Calculated properties

At the r2SCAN+SOC level, the Na4TlI5 (010) surface (Immm) (9.9 Å thick film) (remark: doubtful: it includes the strain energy of another functional's geometry) shows a surface energy σ of 0.1 J m-2. At the optPBE-vdW level, the Ga2SSe2 (010) surface (Cm) (11.3 Å thick film) (remark: doubtful: it includes the strain energy of another functional's geometry) shows a surface energy σ of 0.4 J m-2. At the HSE06 level, the Hf2Zr2N3 (001) surface (C2/m) (10.8 Å thick film) (remark: doubtful: it includes the strain energy of another functional's geometry) shows a surface energy σ of 2.0 J m-2. At the MACE-MPA-0 (machine-learned potential) level, the Cu2GeTe3 (010) surface (Imm2) (18.8 Å thick film) shows a surface energy σ of 0.2 J m-2. At the PBEsol level, the Li2HgSiSe4 (100) surface (I-42m) (8.6 Å thick film) shows a surface energy σ of 0.5 J m-2. According to EAM (force field), the Ti3AuAl2 (100) surface (Cmmm) (5.8 Å thick film) has a surface energy σ of 1.1 J m-2. At the r2SCAN+D3(BJ)-ATM+SOC level, the (100) surface of CaPtAl (Pnma) (10.6 Å film) (remark: doubtful: it includes the strain energy of another functional's geometry) shows a surface energy σ of 1.5 J m-2. At the r2SCAN level, the In2GaPSb2 (100) surface (I-4m2) (8.7 Å thick film) shows a surface energy σ of 0.5 J m-2. According to PET-OMat-S (machine-learned potential), the Zr4NbC4 (001) surface (I4/m) (9.3 Å thick film) has a surface energy σ of 1.6 J m-2. At the PET-OMAD-S (machine-learned potential) level, the (100) surface of MgYAl4 (Immm) (8.9 Å film) shows a surface energy σ of 1.1 J m-2. According to rigid-ion Morse (force field), the (0001) surface of hexagonal Gd2O3 (P-3m1) (17.5 Å film) has a surface energy σ of 0.6 J m-2. According to LDA, the In3BiSe (010) surface (P2_1/m) (8.9 Å thick film) (remark: doubtful: it includes the strain energy of another functional's geometry) has a surface energy σ of 0.4 J m-2. According to HSE12s, the InSnBi (11-20) surface (P3m1) (3.4 Å thick film) (remark: doubtful: it includes the strain energy of another functional's geometry) has a surface energy σ of 0.4 J m-2. According to PBEsol, the CoPTe (010) surface (Pca2_1) (5.8 Å thick film) has a surface energy σ of 0.8 J m-2. According to r2SCAN, the Pd7InGe2 (100) surface (I4/mmm) (4.0 Å thick film) has a surface energy σ of 1.4 J m-2. At the SevenNet-l3i5 (machine-learned potential) level, the LaHfSbO6 (11-20) surface (P312) (8.1 Å thick film) shows a surface energy σ of 1.2 J m-2. According to PET-OMAD-S (machine-learned potential), the (110) surface of Au3Ag2 (P4/m) (13.5 Å film) has a surface energy σ of 1.3 J m-2. At the r2SCAN+SOC level, the HfTi5In6 (001) surface (Immm) (6.3 Å thick film) shows a surface energy σ of 1.4 J m-2. According to SCAN+rVV10, the Mg2HgS3 (010) surface (Fdd2) (18.2 Å thick film) (remark: doubtful: it includes the strain energy of another functional's geometry) has a surface energy σ of 0.6 J m-2. At the PET-OMat-S (machine-learned potential) level, the ordered Hg0.5Zn0.5Te (100) surface (Pmn2_1) (8.9 Å thick film) shows a surface energy σ of 0.1 J m-2. At the PBEsol level, the Y6RuSb2 (10-10) surface (P-62m) (7.0 Å thick film) shows a surface energy σ of 1.0 J m-2. According to optB86b-vdW, the (100) surface of WTiSiGe3 (C2) (10.5 Å film) (remark: doubtful: it includes the strain energy of another functional's geometry) has a surface energy σ of 1.6 J m-2. According to r2SCAN, the (001) surface of CoPt5Ni6 (Immm) (11.2 Å film) has a surface energy σ of 2.2 J m-2. At the HSE06 level, the CaZrO3 (0001) surface (R-3) (10.1 Å thick film) shows a surface energy σ of 0.9 J m-2. According to HISS, the Ag2Al (010) surface (P2_1/m) (10.4 Å thick film) (remark: doubtful: it includes the strain energy of another functional's geometry) has a surface energy σ of 1.0 J m-2. According to PBEsol, the (11-20) surface of LaAgPb (P63mc) (9.7 Å film) has a surface energy σ of 1.1 J m-2. At the HSE06 level, the CuSn4 (100) surface (P4/nbm) (12.6 Å thick film) (remark: doubtful: it includes the strain energy of another functional's geometry) shows a surface energy σ of 0.6 J m-2. At the r2SCAN+D3(BJ)-ATM level, the LiLuTe2 (11-20) surface (P-3m1) (8.4 Å thick film) shows a surface energy σ of 0.7 J m-2. At the optB86b-vdW level, the (110) surface of ScZrNi2 (Fm-3m) (4.5 Å film) (remark: doubtful: it includes the strain energy of another functional's geometry) shows a surface energy σ of 1.5 J m-2. At the r2SCAN+D3(BJ) level, the ordered Cd0.5Hg0.5S (10-10) surface (R-3m) (7.1 Å thick film) shows a surface energy σ of 0.4 J m-2. At the r2SCAN+SOC level, the TaNb2Mo3 (101) surface (P4/mmm) (12.1 Å thick film) (remark: doubtful: it includes the strain energy of another functional's geometry) shows a surface energy σ of 3.2 J m-2. According to PBEsol, the CaMg2Ir (100) surface (Cmcm) (10.6 Å thick film) has a surface energy σ of 1.1 J m-2.